Computed values

DFT (r2SCAN) gives GaN (space group P63mc) with 1.39% Zn occupancy of the Ga sites (6.1×10²⁰ Zn atoms per cm³) (periodic charge-neutral doping, pristine r2SCAN lattice constants) (remark: not checked against measurements) a mean normal strain (εxx + εyy + εzz)/3 on freeing the cell of 0.023 %, an eigenstrain along the c axis of 0.066 %, a basal-plane strain upon cell relaxation of 0.002 %, a doping-induced linear strain coefficient β (ε = βN) of 0.38 Å^3 and a theoretical shift in band-gap energy when only the dopants' lattice strain is included of -0.007 eV.
harmonic transition-state theory on r²SCAN+rVV10//rev-vdW-DF2 gives Ta(CH₃O)₅(ads) → Ta(CH₃O)₄(ads) + CH₃O(ads) on Al₃Ta(110) (Al termination, Al precoverage 17.2 nm⁻²) (simulation cell of 1.86 nm² in the surface plane) (remark: the same calculation in rev-vdW-DF2 missed its lab check on clean surfaces' barriers; the barrier may be too high, as the path starts above the reactants' lowest state; may be too fast, as any rise to the separated fragments isn't counted) a decadic logarithm of the forward rate coefficient in s⁻¹ at 200 °C of 2.0, a decadic logarithm of the forward rate coefficient in s⁻¹ at 300 °C of 3.6, a decadic logarithm of the forward rate coefficient in s⁻¹ at 400 °C of 4.7 and a base-10 logarithm of the reactive sticking coefficient at 300 °C of 0.0.
RPBE ΔSCF on r²SCAN+rVV10 geometries predicts that an O atom (bonded to N, and to Ti of the surface) of intact adsorbed NO on bare TiN(100) (coverage 0.86 per nm²) (remark: its lab check passed, but had no case like this) has an EB(O 1s) (EF = 0, calibrated to one experimental line) of 531.30 eV.
LAK on r²SCAN geometries gives a Ga atom (neighbours O at 1.82, 1.84, 1.84 and 1.87 Å; nearest metal Ga at 3.06 Å; 4.54 Å from the defect) at an O vacancy (charge +1; the missing O was bonded to 3 Ga; nearest metals Ga at 1.7 Å, Ga at 2.5 Å, Ga at 2.6 Å, Ga at 3.6 Å and Ga at 3.6 Å) in a-Ga₂O₃ (remark: a learned potential made the glass; this form is never the stable one in HSE06) a Ns↑ − Ns↓ in the atom's PAW sphere of 0.002 electrons, a l = 1 projected spin population in the atom's PAW augmentation sphere of 0.002 electrons and an atomic d spin population ρd within the PAW radius of 0.001 electrons.
DFT (r2SCAN) gives GaAs (F-43m) (in shear on (111) along [11-2], other stresses relaxed) an energy increase ΔE relative to the unsheared crystal at 42% shear strain of 290.5 meV atom⁻¹ and an energy increase ΔE relative to the unsheared crystal at 45.5% shear strain of 323.1 meV atom⁻¹.
HSE06 + Boltzmann transport with a constant mean free path gives the Pd-Al compound Pd₅Al₃ (Pbam) (r2SCAN-relaxed structure, c < a < b) (remark: the same calculation in r2SCAN missed its lab check) an apparent carrier conc. n_Hall at 295 K (from magnitude of avg. RH) of 1.57 ×10²² cm⁻³ and a Hall mobility per nanometre of carrier mean free path (T = 295 K) of 2.24 cm²/Vs.
transition-state theory on rev-vdW-DF2//r²SCAN+rVV10 gives the reaction Mo(NMe2)4 → Mo(NMe2)3* + NMe2* (Mo(NMe2)4 = tetrakis(dimethylamido)molybdenum) at a full inhibitor layer of acetic acid (bound by AcOH → C2H3O2* + ½ H2; 7.4 per nm²), less one molecule per cell, on bare tungsten(110) (surface cell area 1.48 nm², p = 10 Pa) (remark: not checked against measurements; from a constrained structure, not a true saddle; the final products' energy is unknown; the inhibitors move aside, over an unknown barrier; with estimated vibrations) a log10 of the net rate per site in s⁻¹ at 150 °C, ignoring competing reactions of -54.5, a log10 of the net rate per site in s⁻¹ at 250 °C, ignoring competing reactions of -45.2 and a log10 of the net rate per site in s⁻¹ at 350 °C, ignoring competing reactions of -38.9.
RPBE-D3//r²SCAN+rVV10 gives AlHMe2 adsorbed on Si(100)-(2×1), with one Cl on each dimer atom (coverage 0.85 per nm², reacted: split into AlCH4Cl (with Cl from the surface, on Cl) and CH3 (on Si), 1 Al-C bond opened) (remark: not checked against measurements; counts from the monomer, though the vapour can be largely dimers; other products may be lower) an energy change on reactive adsorption of the gas-phase molecule (negative if exothermic) of -1.22 eV.